First-principles data

crystal & space group & theory & result \\
\hline
hexagonal C2GaTa3 & P63/mmc & r2SCAN meta-GGA & imaginary part of the interband dielectric function averaged over 800–2500 nm 32.1; ⟨σ_abs⟩/V over the 700–1350 nm band for a small sphere in H₂O 2.8 μm² per μm³; ⟨σ_abs⟩/V over the 400–700 nm band for a small sphere in H₂O 10.4 μm² per μm³ \\
orthorhombic BiSc3Te2 & Immm & r2SCAN+rVV10 & B_0 68 GPa \\
tetragonal ScSiSm & I4/mmm & r2SCAN meta-GGA & formation energy per atom -0.72 eV/atom \\
rhombohedral ordered Ge0.75Si0.25Te & R3m & HSE06 hybrid DFT & theoretical minimum direct energy gap 0.43 eV \\